Computed values

## Si(100)-(2×1), with one F on each dimer atom, Cl atom (bonded to Ta; Cl-Ta 2.23 Å) of intact adsorbed TaCl5, coverage 0.85 per nm²
r²SCAN ΔSCF on r²SCAN+rVV10 geometries results
remark: its lab check passed, but had no case like this; less sure, as electrons probably drifted into a level that the hole pulls down
Cl 2p3/2 binding energy (referenced to the vacuum level of the adsorbate-free surface, calibrated to one measured line): 205.71 eV